hexagonal Zr4HfRbO2N4 (P-6m2, #187) by DFT-r2SCAN -> bulk modulus K 189 GPa
orthorhombic ZnMgSiO4 (Pnma, #62) by DFT-r2SCAN -> bulk modulus K 142 GPa